Benchmark for UPd2In (Fm-3m)

### Band gap
| source | value | notes |
|---|---|---|
| lab | 0 eV | MnCu2Al type, a metal, no gap |
| r2SCAN | 0.00 eV | calculated |